First-principles data

zinc blende gallium monoarsenide [F-43m, no. 216], Te_As–V_Ga complex, charge -2, atom: As with 3 Ga at 2.42 Å, 2.2 Å from the defect / PBEsol ΔSCF on r²SCAN geometries (remark: such values missed their lab check; one k-point can split like atoms by about 0.3 eV) / As 3d XPS chemical shift relative to the defect-free host: -1.03 eV
zinc blende boron monoarsenide, Si_As–V_B complex, charge -2, atom: As with 3 B at 2.06 to 2.10 Å, 2.0 Å from the defect / HSE06 ΔSCF on r²SCAN geometries (remark: such values missed their lab check; one k-point can split like atoms by about 0.3 eV) / As 3d XPS chemical shift relative to the defect-free host: -2.05 eV
Al2O3 on the As-terminated In0.5Ga0.5As(001) surface, added As atom (bonded to 3 As at 2.46 to 2.48 Å; 8.1 Å into the In0.5Ga0.5As from the interface) at As on Ga's site with added H (charge +1; 8.8 Å into the In0.5Ga0.5As from the interface) in a stack / r²SCAN ΔSCF on HSE06 geometries (remark: atoms' shifts narrowly missed their lab check; one small model of the interface; the alloy is an ordered stand-in) / As 3d XPS peak shift towards higher binding energy from the mean peak position inside defect-free In0.5Ga0.5As: 1.33 eV
CuAu-I ordered InGaAs2 [P-4m2], Si on In's site next to a vacancy of In, In and Ga in alternate (001) planes (the real alloy is mostly random), charge -2, atom: As with 2 Ga at 2.45 Å and 1 In at 2.61 Å, 2.2 Å from the defect / r²SCAN ΔSCF (remark: such values missed their lab check; one k-point can split like atoms by about 0.3 eV) / As 3d XPS chemical shift relative to the defect-free host: -0.95 eV / initial-state contribution to the As 3d core-level shift relative to the perfect crystal: -0.93 eV / ΔE_B(As 3d) due to final-state effects (vs. the pristine host): -0.02 eV